Q: What does DFT-r2SCAN give for neutral C$_{i}$ in MoSiC$_2$ (space group P3m1, #156) (32-atom cell, from the pure elements)?
A: The E$_{form}$ is 1.92 eV.